Simulation summary

TiN (titanium(III) nitride) in Fm-3m, #225, Ni dopant at an Ti lattice site, cation-plane coherent TB on (111),; PBEsol on r²SCAN geometries (remark: not checked against measurements); E_seg at the site nearest the fault plane, negative for binding: -0.123 eV; E_seg at the near-fault site favoured by r2SCAN but not by this method, negative for binding: -0.006 eV
GaP (gallium monophosphide) in F-43m, #216, interstitial helium at a coherent (111) twin boundary, rotation twin, q = 0; r²SCAN (VASP) (remark: not checked against measurements); segregation energy at the lowest-energy site in the fault (negative = bound): -0.226 eV
BP (boron monophosphide) in F-43m, #216, interstitial copper at a coherent (111) twin boundary, rotation twin, q = +1; HSE06 on r²SCAN geometries (VASP) (remark: not checked against measurements; uncertain by about 0.005 eV from the potential step across the fault); minimum segregation energy over sites in the planar fault, for the side of the polar fault on which the defect has the lower energy, negative if bound to the fault: 0.040 eV; dopant segregation energy at the most favorable site near the fault, taken from the side of the polar fault with the lower dopant energy, negative values meaning segregation is favored: -0.002 eV
ruthenium replacing one silicon atom in the outermost layer of the (0001) surface of Ti5Si3 terminated by silicon and titanium; BEEF-vdW on rescaled rev-vdW-DF2 geometries (remark: the same calculation in rev-vdW-DF2 missed its lab check on pure metals; reference state: run without spin, though it may be magnetic); segregation energy relative to the equivalent site 5.1 Å below the surface (negative if this site is favored): -0.60 eV